| formula | functional | remark | change in work function at 1/4 ML [eV] |
|---|---|---|---|
| oxygen on a monolayer of Al on Rh(111) at +0.7% strain | the mean of r2SCAN and BEEF-vdW | may be unconverged | 0.27 |
| oxygen adsorbed on +3.5%-strained Ni(111) with a subsurface Cu layer | the mean of r2SCAN and BEEF-vdW | may be unconverged | 0.76 |